{"compound": "TiSn₂SSe₅", "space_group": "Cm", "system": "Sb_Sn center (next to 1 S and 5 Se), 1 out of 6", "method": "rev-vdW-DF2", "substitution energy [eV]": 0.35}